DFT results

When Ca2BeAs2 (Ibam) is calculated with DFT-r2SCAN, the formation energy is -1.1 eV per atom.
We ran DFT-HSE06 on LiIn(CO3)2 (R-3, No. 148) and found that its formation energy is -1.7 eV per atom.
We ran DFT-r2SCAN on V3Re3OsSi (R-3m, No. 166) and found that its formation energy is -0.4 eV per atom.
We ran DFT-r2SCAN on La2Ir3Pt (R-3m) and found that its formation energy is -0.9 eV per atom.
We ran DFT-r2SCAN on ordered Mg0.5Hg0.5S2C2N2 (I-4, No. 82) and found that its formation energy is -0.1 eV per atom.
When ordered Zr0.5Ti1.5SnC (P3m1, No. 156) is calculated with DFT-r2SCAN, the formation energy is -0.8 eV per atom.
We ran DFT-r2SCAN on LiLaAs2 (P4/nmm, No. 129) and found that its formation energy is -1.2 eV per atom.
We ran r2SCAN+rVV10 on SrPtAs2 (Cmcm, No. 63) and found that its formation energy is -0.9 eV per atom.
We ran DFT-r2SCAN on β-NaFeO2-type MgSnN2 and found that its formation energy is -0.5 eV per atom.
When NaSrBrCl2 (P63mc) is calculated with DFT-PBEsol, the formation energy is -2.1 eV per atom.
We ran DFT-r2SCAN on CoGe2 (Fm-3m, No. 225) and found that its formation energy is 0.0 eV per atom.
We ran r2SCAN+rVV10 on Li2SrBi2 (P4/nmm, No. 129) and found that its formation energy is -0.8 eV per atom.
We ran DFT (LDA) on NbIrSn (F-43m, No. 216) and found that its formation energy is -0.5 eV per atom.
We ran r2SCAN+rVV10 on Cs2NbO3Cl (P4mm, No. 99) and found that its formation energy is -2.6 eV per atom.
We ran DFT-r2SCAN on K30CdO16 (Fmmm, No. 69) and found that its formation energy is -1.2 eV per atom.
When Ca3N2 (C2/m, No. 12) is calculated with DFT-r2SCAN, the formation energy is -0.9 eV per atom. In the lab, Ca3N2 (Ia-3) shows a formation enthalpy of -103.2 kcal/mol.
When TiMoAl6 (P4/mmm, No. 123) is calculated with DFT-r2SCAN, the formation energy is -0.4 eV per atom.
We ran r2SCAN+rVV10 on AlB2-type HfB2 and found that its formation energy is -1.1 eV per atom. Measurements on HfB2 (P6/mmm) find a formation enthalpy of -335.98 kJ/mol, or -1.1607 eV/atom (AlB2 type, 298 K).
When Ge2(BO3)I (P321, No. 150) is calculated with r2SCAN+rVV10, the formation energy is -1.5 eV per atom.
We ran DFT-r2SCAN on LiScZrAl3 (R-3m, No. 166) and found that its formation energy is -0.4 eV per atom.
We ran DFT-r2SCAN on Ca2MgWO6 (R-3) and found that its formation energy is -3.0 eV per atom.
When LiRh6SiB3 (P-6m2, No. 187) is calculated with DFT-r2SCAN, the formation energy is -0.4 eV per atom.
When γ′-V2O5 (Pnma) is calculated with DFT-r2SCAN, the formation energy is -2.4 eV per atom. As measured, V2O5 (Pmmn) has a formation enthalpy of -2.31 eV/atom (298 K).
When Na2BeZnP2 (Ibam, No. 72) is calculated with vdW-DF3-opt2, the formation energy is -0.4 eV per atom.
We ran DFT-r2SCAN on Cd2Nb2O7 (Fd-3m) and found that its formation energy is -2.4 eV per atom.
When Tl2Sn2Te3 (R-3m, No. 166) is calculated with vdW-DF-cx, the formation energy is -0.3 eV per atom.
We ran DFT-HSE06 on TlCu3O2 (P-3m1, No. 164) and found that its formation energy is -0.5 eV per atom.
We ran r2SCAN+rVV10 on RbAlF4 (P4/mmm) and found that its formation energy is -3.7 eV per atom.
We ran DFT-r2SCAN on ThNiAl (P-62m, No. 189) and found that its formation energy is -0.6 eV per atom.
When MoO2Cl2 (Pna21) is calculated with DFT-r2SCAN, the formation energy is -1.6 eV per atom. When MoO2Cl2 (phase not stated) is measured, the formation enthalpy is -732.1 kJ/mol (298 K).
We ran DFT-r2SCAN on GaPO4 (Pnma, No. 62) and found that its formation energy is -2.3 eV per atom. In experiments on GaPO4 (trigonal, P3121), the formation enthalpy is -1413 kJ/mol.
We ran r2SCAN+rVV10 on NaC2O2 (P2_1/c, No. 14) and found that its formation energy is -1.1 eV per atom.